1. Zr2Fe3Ga4 (space group Fmmm): r²SCAN C11 239 GPa, C12 98.0 GPa, C13 40.0 GPa, C22 231 GPa, C23 72.1 GPa, C33 296 GPa
2. La6CrGe2S14 (space group P1): r²SCAN C11 94.3 GPa, C12 46.4 GPa, C13 46.3 GPa, C22 104 GPa, C23 40.5 GPa, C33 105 GPa
3. C6H11N2O4P (space group P-1): r2SCAN+rVV10 C45 0.5 GPa, C46 2.0 GPa, C56 1.1 GPa
4. CdAl4P4Se (space group R3m): r²SCAN C11 144 GPa, C12 51.3 GPa, C13 44.6 GPa, C33 166 GPa, C44 33.9 GPa, C14 -11.7 GPa
5. VCoAl5 (space group P4/mmm): r²SCAN C11 236 GPa, C12 37.0 GPa, C13 68.5 GPa, C33 233 GPa, C44 91.9 GPa, C66 69.0 GPa
6. Mg3Al4Ge2 (space group P-62m): r²SCAN C11 111 GPa, C12 50.4 GPa, C13 51.9 GPa, C33 98.0 GPa, C44 17.4 GPa
7. Sc6Ru5Au (space group Immm): r²SCAN C44 53.4 GPa, C55 82.9 GPa, C66 53.0 GPa
8. FePdPt6 (space group P4/mmm): r²SCAN C11 321 GPa, C12 211 GPa, C13 206 GPa, C33 332 GPa, C44 102 GPa, C66 112 GPa
9. AlB2-type DyGa2: r²SCAN C11 200 GPa, C12 62.1 GPa, C13 33.1 GPa, C33 126 GPa, C44 60.1 GPa
10. Hf2Co2Ga (space group Immm): r²SCAN C44 43.0 GPa, C55 68.4 GPa, C66 78.4 GPa
11. BaPd4Pt (space group Cmmm): r²SCAN C11 151 GPa, C12 90.2 GPa, C13 90.1 GPa, C22 178 GPa, C23 100 GPa, C33 219 GPa
12. Ca3Fe2Ge4 (space group C2/m): r²SCAN C11 89.8 GPa, C12 40.3 GPa, C13 28.7 GPa, C22 138 GPa, C23 23.3 GPa, C33 138 GPa
13. C14H14F2N2NiO10S2 (space group P-1): r2SCAN+rVV10 C45 0.2 GPa, C46 -0.7 GPa, C56 -0.6 GPa
14. Mg2TeS (space group R3m): r2SCAN+rVV10 C11 73.5 GPa, C12 34.0 GPa, C13 30.3 GPa, C33 82.4 GPa, C44 13.2 GPa, C14 -6.8 GPa
15. TiCoNiAl (space group F-43m): r²SCAN C11 280 GPa, C12 123 GPa, C44 139 GPa
16. Rb2WSe4 (space group Pnma): r2SCAN+rVV10 C11 33.4 GPa, C12 8.6 GPa, C13 10.5 GPa, C22 38.2 GPa, C23 7.4 GPa, C33 33.2 GPa